First-principles data

compound  system  method  remark  lower bound on log10 of the oxidized Cu:SiO₂ uptake-rate ratio at 250 °C  lower bound on log10 of the oxidized Cu:SiO₂ uptake-rate ratio at 350 °C  upper limit of lg(R_Cu,ox/R_SiO₂) at T = 250 °C  upper limit of lg(R_Cu,ox/R_SiO₂) at T = 350 °C
model Cu native oxide (Cu₂O(100), [μ-OH] = 5.6 nm⁻²) vs. a-SiO₂ ([OH] = 4.1 nm⁻²)  initial uptake of tricarbonyl(trimethylenemethane)ruthenium after the inhibitor ethanol (100 Pa; a full layer wherever it stays), gas-phase precursor at a pressure of 10 Pa  transition-state theory on r2SCAN+rVV10 (no better than guessing on published processes)  this method missed its lab check on sticking probabilities; first steps on ideal surfaces, not a film's selectivity; one patch of a glass that a learned potential made; the limits are for a further step that takes 1 s or no time; the reference surface relaxed to a lower form; the slab has a lower form; this approach missed its lab check on selectivity; uptake on oxidised Cu may be too low  -31.2  -26.0  -29.7  -22.7